Computed values

According to HSE06 on r2SCAN geometries, a Zn atom (bonded to 4 O; 3.47 Å from the defect) at an O vacancy (charge +2; the missing O was bonded to 1 Ga and 3 Zn; nearest metals Zn at 2.1 Å, Zn at 2.2 Å, Zn at 2.3 Å, Ga at 2.4 Å and Zn at 3.5 Å) in non-crystalline Ga-Zn oxide of metal composition Ga:Zn = 1:5 (remark: such values missed their lab check; a learned potential made the glass; includes a lasting rearrangement of the glass) has a nuclear quadrupole coupling constant C_Q of ⁶⁷Zn of 22.3 MHz.
At the LAK on r2SCAN geometries level, a hydroxyl's H at interstitial H (charge -1; with two electrons trapped on metals) in non-crystalline InGaZnO$_{4}$ (remark: such values missed their lab check, which had only other elements; a learned potential made the glass; some sites may ionize in a larger cell; some sites aren't minima in HSE06; most sites include a lasting rearrangement of the glass; most sites are probably less stable than at charge +1) shows a mean magnitude of the ²H quadrupolar coupling constant C_Q over 63 sites of 0.240 MHz, a smallest absolute ²H quadrupole coupling constant C_Q among 63 sites of 0.145 MHz, a maximum magnitude of the ²H quadrupolar coupling constant C_Q over 63 sites of 0.308 MHz, a variability (1 SD) in the magnitude of the ²H QCC (C_Q) across 63 sites of 0.039 MHz, a size of the quadrupole coupling C_Q of ²H (mean over the 4 sites where its O is bonded to 2 Ga) of 0.216 MHz and an arithmetic mean of the ²H C_Q magnitudes at the 3 sites where the O carrying the H is bound to 2 Ga and 1 Zn of 0.254 MHz.
According to rev-vdW-DF2, the reaction Rh(CH2CHCHCH2)(Cp)* + O* → Rh(cyclo[CCHCHCHCH])(CH2CHCHCH2)* + OH* on Rh(211) (remark: this method missed its lab check; DFT didn't follow the whole path) has an activation energy E$_{a}$ (reference: reactants adsorbed separately) of 1.64 eV.
At the ωB97X-D3(BJ) level, the gas-phase reaction MoOF4 + cyclo[OSiH2OSiH2OSiH2] → MoO(OSiH2OSiH2OSiH2F)F3 (second reactant: a molecular model of a siloxane ring of three Si; surface modeled: silica) (remark: the new group bends back onto the metal, which a surface may not allow) shows a Hirshfeld atomic charge q(Mo) in the product of 1.06 e and a Hirshfeld partial charge on Si at the reaction center of the product of 0.51 e.
According to DFT (r2SCAN), the Σ13 [-111] STGB on the (431) plane in BCC Nb (remark: not checked against measurements; may depend on the cell's size) has a W$_{sep}$ (to plain, relaxed crystal faces) of 3.74 J m-2.
At the DD-r2SCAN level, the H$_\text{i}$–N$_\text{O}$ center in monoclinic hafnium oxide (O site, CN = 4 (Hf), d$_{avg}$ = 2.20 Å, M = 1 μB (q = -1), 0 μB (q = -2), metastable at q = -1) (remark: one charge is never the lowest (negative U); the pair isn't bound at some charges) shows an ε(−1/−2) − E$_{v}$ of 3.33 eV and an E$_{c}$ − ε(−1/−2) of 3.25 eV.
At the rev-vdW-DF2 level, W(100) with one W atom 3.1 Å below the surface replaced by Cl shows a height of the chlorine atom over the uppermost atoms of the pristine surface of -3.58 Å, a displacement Δr of Cl from its nominal lattice site of 0.51 Å, a shortest Cl–W distance of 2.48 Å, a Bader charge of the chlorine atom of -0.73 e and a maximal displacement magnitude among host atoms of 0.08 Å.
At the DD-r2SCAN + one-dimensional multiphonon theory with HSE06 coupling level, Mg on Si's site next to a vacancy of C in 4H-SiC (space group P63mc) (on the hexagonal site of Si and the quasi-cubic site of C, net spin 1 μB at charge +1 and 0 μB at charge 0) (remark: from an extrapolated curve; near or past the s-wave limit, so it only shows fast capture; such values missed their lab check badly, and real capture can be far faster) shows a σ$_{p}$(T = 300 K) for direct multiphonon capture of a hole at a defect of charge 0 of 2.4e-14 cm².
According to transition-state theory on rev-vdW-DF2//r2SCAN+rVV10, the reaction Si-H* + Si2Cl6 → Si-Cl* + SiH(SiCl3)Cl2 (ligand's swap with surface hydrogen; SiCl3 = trichlorosilyl) on Si(100)-(2×1), with one H on each dimer atom (1.18 nm² cell) (remark: not checked against measurements) has a log10(k$_{f}$/s⁻¹) at 300 °C starting from the adsorbed pre-reaction complex of 1.0 and a log10(k$_{f}$/s⁻¹) at 400 °C starting from the adsorbed pre-reaction complex of 2.7.
At the DFT-PBEsol level, the band of the Ge-H stretch of GeH bonded to two Ge and Si (mixed with the Ge-H stretch of GeH bonded to Ge and two Si; one mode per cell) on Si0.5Ge0.5(100), with OH on each dimer's Si and H on its Ge, on alternate sides of the row (in-plane cell area of 1.2 nm²) (remark: not checked against measurements; one random arrangement of the alloy; rough, from few k-points) shows a sum of the two in-plane components of the infrared intensity per cell of 42 km/mol.
According to ωB97M-V//ωB97X-D3(BJ), gaseous SnF4(PH3) (name: tetrafluoro(phosphine)tin) has a contribution of phosphorus 3p atomic orbitals to the molecular orbital that loses an electron on vertical ionization of 50 %, a contribution of fluorine 2p atomic orbitals to the molecular orbital that loses an electron on vertical ionization of 32 %, a contribution of phosphorus 3s atomic orbitals to the molecular orbital that loses an electron on vertical ionization of 8 %, a contribution of hydrogen 1s atomic orbitals to the molecular orbital that loses an electron on vertical ionization of 6 % and an RMS radius of the orbital vacated by vertical ionization of 1.9 Å.
At the optB88-vdW//r2SCAN+rVV10 level, the reaction [CH3O3S]* + Mo(CO)6 → [CH3O3S]Mo(CO)5* + CO at a full inhibitor layer of methanesulfonic acid (bound by MeSO3H + OH* → CH3SO3* + H2O; 3.6 per nm²) on a-Al$_{2}$O$_{3}$ with a surface OH coverage of 7.2 per nm² (A = 1.11 nm² per cell) (remark: not checked against measurements; one patch of a glass that a learned potential made; the slab has a lower form) shows an energy of the transition state with respect to the separated reactants of 0.80 eV, an activation barrier relative to the adsorbed state of 1.46 eV, a reaction energy from the separated reactants to the adsorbed products of 0.33 eV and a net reaction energy with reactants and products at infinite separation of 0.58 eV.
At the DFT (r2SCAN) level, the hcp Ru(10-10)/6.9 C atoms per nm²/hcp Ru(10-10) junction (layers listed bottom to top, close-packed directions aligned) (remark: an idealized interface) shows an average Bader charge per C atom in the interlayer of -0.83 e and a min. C-Ru interatomic distance, d$_{min}$ of 2.02 Å.
According to ωB97M-V//ωB97X-D3(BJ), gaseous TaH2⁺ (triplet, cation of: tantalum dihydride) (remark: the singlet is spin-contaminated, so the true gap is probably about twice this) has a ΔE(triplet → singlet) excluding zero-point energy of 0.19 eV.
At the PBEsol on HSE06 geometries level, interstitial H next to interstitial O in β-Si3N4 (space group P63/m) (charge 0, spin 1/2, about C1 symmetry, nucleus: Si with 4 N at 1.73 to 1.74 Å, 2.96 Å from the atom with the most spin) (remark: this charge is never the stable one) shows a ∫(ρ↑ − ρ↓) dV over the atom's Voronoi cell of 0.000 electrons.
According to r2SCAN+rVV10, the polar Pca2₁ phase of Hf$_{0.5}$Zr$_{0.5}$O$_{2}$ with 12.5 cat.% Sc and compensating vacancies on 3.12% of O sites ((111)-oriented film at 0% biaxial strain, single Hf$_{14}$Zr$_{14}$Sc$_{4}$O$_{62}$ special quasirandom structure) (remark: not checked against measurements) has a mean static k value at fixed strain of 28.5, an out-of-plane static relative permittivity of the film, strain-clamped of 27.7, an ε$_{∞}$ (mean) of 4.80, an ε$_{11}$^S (static, a = long axis) of 20.3, a clamped static relative permittivity along b of 25.2 and a clamped static relative permittivity along the polar axis c of 39.9.
According to HSE06 ΔSCF on r2SCAN+rVV10 geometries, a C atom (in C4H9AlO; bonded to O and 2 C) of the adsorbed product of the step O-AlMe(OiPr)* + H → O-AlMe(OCMe2)* + H2 (earlier: AlMe2(OiPr) monomer binds at O-H and loses Me as CH4) on (101)-oriented α-cristobalite SiO$_{2}$ with a single-silanol surface concentration of 4.9 × 10¹⁴ cm⁻² (at a coverage of 0.61/nm²) (remark: not checked against measurements; the product may have lower forms; about the mean of a spin-split line) has a C 1s core-level shift with respect to C bound to H, O and 2 C in gas-phase dimethylaluminum isopropoxide of -0.50 eV.
According to DFT (r2SCAN), LuNiGe3 (space group Cmmm) (r2SCAN structure, axes c < a < b) has an areal ballistic conductance for transport normal to the (001) plane of 0.430 ×10¹⁵ S/m², an areal ballistic conductance for transport normal to the (100) plane of 0.462 ×10¹⁵ S/m², an areal ballistic conductance for transport normal to the (010) plane of 0.201 ×10¹⁵ S/m², an areal ballistic conductance for transport normal to the (110) plane of 0.455 ×10¹⁵ S/m², an areal ballistic conductance for transport normal to the (101) plane of 0.413 ×10¹⁵ S/m² and an areal ballistic conductance for transport normal to the (011) plane of 0.425 ×10¹⁵ S/m².
At the hybrid DFT (HSE06) level, a N$_\text{Ge}$ center in alpha-germanium (at the measured lattice, charge 0, spin 1/2, about C3v symmetry, nucleus: Ge with 4 Ge at 2.45 to 2.47 Å, 6.35 Å from the atom with the most spin, mean of 6 alike) (remark: probably depends on the cell's size; sensitive to the k-mesh) shows a ∫(ρ↑ − ρ↓) dV over the atom's Voronoi cell of 0.009 electrons, an atomic s spin population ρ$_{s}$ (PAW sphere) of 0.003 electrons and a p contribution to the site's PAW-sphere spin magnetisation of 0.003 electrons.
According to LDA on r2SCAN+rVV10 geometries, a wurtzite-type GaN(0001) capacitor with N-terminated HfN(111) electrodes at zero bias (8 cation layers thick, rock-salt HfN strained to match the film, abrupt interfaces, single domain) (remark: the same calculation in HSE06 missed its lab check; an electrode reconstructed; sensitive to the k-mesh; a band edge is near the Fermi level in r2SCAN+rVV10, so carriers may spill into the film; in GaN, electron barriers came out too high and hole barriers too low) has a Φ$_{n}$ (P pointing away from the interface) of 0.10 eV, an electron barrier Φ$_{e}$ at the interface with positive bound polarization charge of 0.43 eV, a hole Schottky barrier height with polarization pointing away from the interface of 1.86 eV and a Φ$_{p}$ (P pointing toward the interface) of 1.53 eV.
At the HSE06 on r2SCAN+rVV10 geometries level, antipolar orthorhombic (Pbca) Hf0.5Zr0.5O2 with Mg on 9.38% of the cation sites and compensating vacancies on 4.69% of the O sites (stress-free, one quasi-random Zr15Hf14Mg3O61 cell) (remark: not checked against measurements) shows a calculated band gap (counting any defect levels) of 5.20 eV.
At the r2SCAN-D4//ωB97X-D3(BJ) level, the gas-phase ion-pair formation e⁻ + TeO2Cl2 → TeOCl2⁺ + O⁻ + e⁻ (remark: not checked against measurements) shows a thermochemical threshold E$_{th}$(0 K) of 10.84 eV.
According to DFT (r2SCAN), an In atom (bonded to 5 O; 3.20 Å from the defect) at interstitial H (charge +1; as a hydroxyl; nearest metals In at 2.6 Å, In at 2.6 Å, In at 2.7 Å, In at 3.2 Å and In at 3.5 Å) in amorphous indium gallium zinc oxide with an atomic ratio of In:Ga:Zn = 4:1:1 (remark: such values missed their lab check, which had only other elements; a learned potential made the glass; the structure isn't a minimum in HSE06) has a ¹¹⁵In quadrupolar coupling constant C_Q of 273 MHz and an electric field gradient asymmetry parameter of 0.54.
At the HSE06 ΔSCF on r2SCAN+rVV10 geometries level, a C atom (in CH3O3S; bonded to 3 H and S) of reacted MeSO3H (split into CH3O3S (on Zr) and H (on O)) on OH-terminated m-ZrO$_{2}$(-111) (4.5 bridging OH nm⁻²) (at a coverage of 0.75/nm²) (remark: its lab check passed, but had no case like this; other products may be lower) shows a C 1s binding energy (referenced to the vacuum level of the adsorbate-free surface, calibrated to one measured line) of 291.20 eV.
At the r2SCAN+rVV10 level, O$_{3}$ on an otherwise clean Cu(100) surface (molecular adsorbate, areal density 0.99 nm⁻²) (remark: at best metastable, as a reacted form is lower in r2SCAN+rVV10) shows a d$_{min}$(O_ads-Cu_surf) of 1.95 Å and a largest change in oxygen-oxygen bond length on adsorption of 0.178 Å.
At the PBE0-D3(BJ) level, gaseous IrHBr2 shows an E$_{BS}$ − E$_{T}$ (broken-symmetry singlet vs triplet) of 20.5 kJ mol⁻¹.
According to transition-state theory on r2SCAN-D4//PBE0-D3(BJ), the gas-phase reaction SiMe(OMe)3 + HF → SiF(OMe)3 + CH4 (remark: not checked against measurements; the barrier from the reactants' complex may be much higher) has a log10 k$_{eff}$ (s⁻¹) per molecule at 100 Pa co-reactant pressure and 200 °C of -11.0, a log10 k$_{eff}$ (s⁻¹) per molecule at 100 Pa co-reactant pressure and 300 °C of -8.7 and a log10 k$_{eff}$ (s⁻¹) per molecule at 100 Pa co-reactant pressure and 400 °C of -7.1.
At the hybrid DFT (HSE06) level, ordinary Hf–O bond in the vicinity of the interface of amorphous HfO$_{2}$ on amorphous InGa$_{3}$Zn$_{2}$O$_{8}$ (3.0 Å into the amorphous HfO2 from interface 1, total charge 0, reaction: Hf-O + H2 → Hf-H + H-O) (remark: one path at one site in one model; the products have a lower arrangement; not checked against measurements) shows a reverse reaction barrier of 0.33 eV.
According to r2SCAN+rVV10//rev-vdW-DF2, the reaction Mo(acac)3(g) + 3/2 Si2H6(g) → Mo(s) + 3 SiH3OC(CH3)(CHC(CH3)(O))(g) (acac: acetylacetonate) (remark: this method missed its lab check, putting depositions too far uphill) has a ΔE$_{rxn}$ (electronic) of 0.16 eV, a free energy change of the reaction at 200 °C, 1 bar of each gas of -0.25 eV, a free energy change of the reaction at 300 °C, 1 bar of each gas of -0.35 eV and a free energy change of the reaction at 400 °C, 1 bar of each gas of -0.45 eV.
According to DFT-PBEsol, Co at the Ta-terminated Cu(111)/B1-TaN(111) coincidence interface (one solute per 0.72 nm² of interface, lattice-matched at 13:9 surface cells with a 13.9° twist, mismatch strain of -2.3% and -2.3% taken up by TaN) (remark: not checked against measurements; an idealized interface, with no sites tried inside the TaN; the partner has distorted) has an energy change on moving the solute from a substitutional site in bulk Cu to the most stable segregation site of -0.39 eV.
According to DFT (r2SCAN), the hcp Ru(0001) / L12 Al3Zr(111) junction (listed from the bottom up, matched at 13:3 surface cells, strained by up to 1.3%, each crystal's close-packed rows turned from the last one's by 16°) (remark: this method missed its lab check; an idealized interface) has a work of adhesion between the lower Ru and the upper Al$_{3}$Zr of 3.75 J m-2.
At the DFT (LDA) level, a parallel bilayer van der Waals heterostructure of SnSe$_{2}$ on HfSe$_{2}$ undergoing interlayer sliding from AbC AbC to AbC BcA (atomic planes listed from the bottom, A/B/C for anions, layers strained to share one in-plane unit cell) (remark: not checked against measurements) shows a unit cell length a of 3.721 Å, a change in electrostatic potential difference across the slab (vacuum above minus vacuum below) of -60.9 mV, a reversible 2D polarisation P$_{⊥}$ (half the absolute change in perpendicular dipole moment per unit area) of 0.270 pC/m, a sliding barrier (out of AbC AbC stacking) of 31.70 meV per unit cell, a sliding barrier per area (out of AbC AbC stacking) of 2.643 meV/Å² and a sliding barrier (out of AbC BcA stacking) of 4.50 meV per unit cell.